monoclinic InCl3 (C2/m) / optB88-vdW / average volume per atom: 25.9 Å3/atom
monoclinic Mg3AsBr3 (Pm) / PET-OMAD-S+D3(BJ) (machine-learned potential) (remark: doubtful: it relaxed to a cell whose proportions differ from the given one's by over 8%) / K_0: 13 GPa
orthorhombic CaO3 (Aea2) / HSE06 / calculated band-gap energy: 4.77 eV
tetragonal ordered GaP0.75Sb0.25 (I-42m) / BEEF-vdW / average volume per atom: 23.1 Å3/atom
hexagonal SrPt3Sn2 (P6/mmm) / PBEsol / D(E) averaged from about 0.2 eV below to about 0.2 eV above E_F: 0.644 states/eV per atom / Hill shear modulus: 36.81 GPa / modulus of elasticity (Hill average): 99.97 GPa / elastic tensor component C11: 136.8 GPa / elastic tensor component C12: 79.52 GPa / elastic tensor component C13: 110.0 GPa
C16 Zr2Ni (I4/mcm) / HSE06 (remark: without LO-TO splitting) / highest-frequency Γ mode without LO–TO splitting: 205 1/cm
cubic HfOsIrAl (F-43m) / PBEsol / formation energy per atom: -0.78 eV per atom
Hg3SSeTe (Imm2) / revTPSS / formation energy per atom: -0.10 eV per atom
orthorhombic Ga4AlP4Sb (Imm2) / r2SCAN / a: 3.950 angstrom / lattice parameter b: 19.80 angstrom / c-axis lattice parameter: 5.583 angstrom / density ρ: 4.194 g/cm^3 / mean nearest-neighbour distance: 2.389 angstrom / average distance from P to its 4 nearest neighbors: 2.382 angstrom
tetragonal CdIn2SiAs4 (I-42m) / HISS+SOC / average electron effective mass: 0.07 mₑ
Ag3SnF7 (Cm) / PBEsol (remark: doubtful) / ⟨ε_∞⟩: 3.480 / mean long-wavelength refractive index: 1.865
orthorhombic SrPdH4 (Immm) / HSEsol (remark: without LO-TO splitting) / highest-frequency Γ mode without LO–TO splitting: 1989 1/cm